Si(100)-(2×1), with one Cl on each dimer atom, etch step (*Ge)(*Si)(*SiCl)SiCl + Cl(g) → (*Si)(*SiCl)SiCl2 + *Ge• (Cl• breaking the Si-Ge back bond, from the Si side; Ge in place of one of the site's Si neighbours), 1.18 nm² cell
functional: r2SCAN+rVV10
remark: other bonds change too
new Si–Cl bond length in the product: 2.07 Å